Within LDA, Pb2CoReO6 [I4/m] is found to have a calculated band-gap energy of 0.00 eV.

GaBP2 [P3m1] (under biaxial strain of +1% in the (0001) plane, other dimensions fixed) was studied in GW (G0W0 from PBEsol), where its calculated band-gap energy equals 1.08 eV.

MgZnTe2 [P3m1] (+4.5% biaxial strain in the (11-20) plane) was studied in HSE06@PBE, where its calculated band-gap energy equals 1.68 eV.

Within HSE06, CsCuH2O2 [C2] is found to have a calculated band-gap energy of 4.12 eV.